{"compound": "reaction Mo((CH3)3CN)2(N(CH3)2)2* → Mo((CH3)3CN)2(CH3NCH2)(N(CH3)2)* + H* on Mo(110) precovered with 11.4 Si per nm²", "system": "slab area 1.75 × 10⁻¹⁴ cm² per cell", "method": "harmonic transition-state theory on r2SCAN+rVV10//rev-vdW-DF2", "remark": "the same calculation in rev-vdW-DF2 missed its lab check on clean surfaces' barriers; the surface itself rearranges; the barrier may be too high, as the path starts above the reactants' lowest state; may be too fast, as any rise to the separated fragments isn't counted", "log10 of the rate constant of the forward reaction in s⁻¹ at 200 °C": 1.5, "log10 of the rate constant of the forward reaction in s⁻¹ at 300 °C": 3.6, "log10 of the rate constant of the forward reaction in s⁻¹ at 400 °C": 5.1}
{"compound": "α-gallium oxide", "system": "Fe interstitial (Fe_i), q = +2, S = 4/2, n_def = 1×10²⁰ cm⁻³, without phonon–carrier scattering, orientational average", "method": "HSE06 (partly with r2SCAN force constants) + T-matrix and Boltzmann transport", "remark": "the same calculation in r2SCAN missed its lab check on dopants that give free carriers; the defect's scattering is probably a little low; leaves out scattering by the defect's spin or reorientation", "κ_lat at 300 K with defect-induced IFC changes alone (defect mass set to zero) [W/m·K]": 11.5}
{"compound": "Si(100)-(2×1):H with one H per dimer atom", "system": "reaction Si-H* + MoO2Cl2 → Si-(MoO2Cl2·H)*, 1.18 nm² of surface per supercell", "method": "HSE06-D3(BJ)//r2SCAN+rVV10", "remark": "r2SCAN+rVV10 missed its lab check on barriers", "E_TS relative to the separated reactants [eV]": 0.06}
{"compound": "bare anatase TiO2(101)", "system": "ordered monolayer of the sulfonic acid C4H10O3S (R-SO3H → RSO3* + H*, R = butyl, H* on a surface anion)", "method": "BEEF-vdW on rev-vdW-DF2 geometries", "remark": "not checked against measurements; a small difference, which magnifies errors", "reaction energy per additional molecule as coverage goes from 2.58 to 3.45 nm⁻² (negative if favourable) [eV]": -1.8, "reaction energy per additional molecule as coverage goes from 3.45 to 5.17 nm⁻² (negative if favourable) [eV]": -0.2}